DFT results

## GeS2 (P42/nmc), -4.5% biaxial strain in the (001) plane, other dimensions held
PET-MAD-S 1.6+D3(BJ) (machine-learned potential) results
total energy per atom referenced to zero strain: 42.46 meV atom⁻¹
mean in-plane stress (negative in compression): -7.480 GPa

## CuZnO2 (P3m1)
MACE-MPA-0 (machine-learned potential) results
volume per atom: 12.1 Å³ per atom